DFT results

With DFT (r2SCAN), we obtain for the (112) surface of HfTiRe (Imma) a surface energy γ of 2.63 J/m^2.

Calculations on gallium vanadate(010) (Cmcm) with r²SCAN+U+rVV10 yield a surface energy γ of 0.80 J/m^2.

Calculations on L12 PtNi3(111) (Pm-3m) with DFT (r2SCAN) yield a surface energy γ of 1.86 J/m^2.

Calculations on the (11-23) surface of ThB2C (R-3m) with DFT (PBEsol) yield a surface energy γ of 1.93 J/m^2.

Calculations on WNb12Bi3O36(100) (P1) with DFT (r2SCAN) (remark: perhaps lowered by a distortion) yield a surface energy γ of 0.76 J/m^2.

Calculations on the (1-32) surface of Zn12ZrGe5O24 (P1) with DFT (r2SCAN) (remark: may be polar) yield a surface energy γ of 1.18 J/m^2.

With DFT (r2SCAN), we obtain for Ti2GeO6(100) (P4_2/mnm) a surface energy γ of 0.97 J/m^2.

With r²SCAN+D4, we obtain for rhombohedral bismuth triselenide(01-15) (R-3m) a surface energy γ of 0.41 J/m^2.

With DFT (r2SCAN), we obtain for Cr3N2(11-23) (R-3c) a surface energy γ of 1.61 J/m^2.

Calculations on Ba2LiNa6(13-1) (C2/m) with r²SCAN+rVV10 yield a surface energy γ of 0.32 J/m^2.

With DFT (r2SCAN), we obtain for Nb8Ti3HfZn4Pb16O48(010) (Cm) a surface energy γ of 0.82 J/m^2.

With DFT (r2SCAN), we obtain for beta-thallium(I) orthovanadate(011) (terminated at a different atomic plane) (remark: perhaps lowered by a distortion) a surface energy γ of 0.35 J/m^2.

With DFT (r2SCAN), we obtain for the (10-11) surface of LaFeTeO6 (P312) (remark: may be polar) a surface energy γ of 1.08 J/m^2.

Calculations on Sc3BO6(021) (Pnma) with r²SCAN+rVV10 yield a surface energy γ of 1.58 J/m^2.

Calculations on the (11-20) surface of CaNi2Zn3 (P6/mmm) (no spin) with DFT (r2SCAN) yield a surface energy γ of 1.33 J/m^2.

Calculations on Pb2Na2S3(110) (C2/m) with r²SCAN+rVV10 yield a surface energy γ of 0.33 J/m^2.

With DFT (r2SCAN), we obtain for Zr2MgN3(101) (Pnma) a surface energy γ of 1.65 J/m^2.

Calculations on the (10-10) surface of LuPt2B (P6222) with DFT (r2SCAN) yield a surface energy γ of 1.90 J/m^2.

With DFT (r2SCAN), we obtain for the (310) surface of Er3Cu3Sb4 (I-43d) (remark: perhaps lowered by a distortion) a surface energy γ of 1.03 J/m^2.

Calculations on the (20-21) surface of NiAs-type ZrTe (P63/mmc) with r²SCAN+rVV10 yield a surface energy γ of 1.10 J/m^2.

Calculations on the (001) surface of Mg2HgZnS4 (I-42m) with r²SCAN+rVV10 yield a surface energy γ of 0.80 J/m^2.

With DFT (r2SCAN), we obtain for SrH2O(10-2) (P2_1/m) a surface energy γ of 0.39 J/m^2.

Calculations on Zn3Te2Se(010) (Imm2) with DFT (r2SCAN) yield a surface energy γ of 0.30 J/m^2.

Calculations on Ir2Ba3O9(10-14) (R-3m) with DFT (r2SCAN) yield a surface energy γ of 0.75 J/m^2.

With DFT (r2SCAN), we obtain for Ti3SiC(100) (Pm-3m) a surface energy γ of 1.50 J/m^2.

Calculations on the (130) surface of CsNdCdTe3 (Cmcm) with r²SCAN+rVV10 yield a surface energy γ of 0.37 J/m^2.

Calculations on Y2BaS4(001) (Pnma) with r²SCAN+rVV10 yield a surface energy γ of 0.82 J/m^2.

With DFT (r2SCAN), we obtain for Zr2NiS4(111) (C2/m) a surface energy γ of 0.38 J/m^2.

Calculations on Ga16Ag15KSe24S8(010) (P1) with DFT (r2SCAN) yield a surface energy γ of 0.48 J/m^2.

Calculations on the (211) surface of chalcopyrite AgInSe2 (I-42d) with DFT (r2SCAN) yield a surface energy γ of 0.44 J/m^2.

With DFT (r2SCAN), we obtain for SnMg7Sb8F40(110) (P1) a surface energy γ of 0.33 J/m^2.

With DFT (r2SCAN), we obtain for Sr2Sb2O5(100) (P2_1/m) a surface energy γ of 0.16 J/m^2.